Simulation summary

Compound; Space group; Theory; Remark; Harmonic mean of the directional hole effective masses [m0]
WMoTe4; P-6m2; rev-vdW-DF2; doubtful; 1.454
Sr4SiIBr3; P-43m; GGA-PBE; doubtful: the gap is so narrow that the bands may be inverted; 0.368